Computed values

formula	space group	case	method	remark	density of states N(E) averaged over approximately E_F ± 0.2 eV [states/eV per atom]
hexagonal Ni2In	P63/mmc	at a pressure of 4 GPa	LDA	doubtful: the average over energy may be far from the value at the Fermi level itself, and can even change the other way	0.642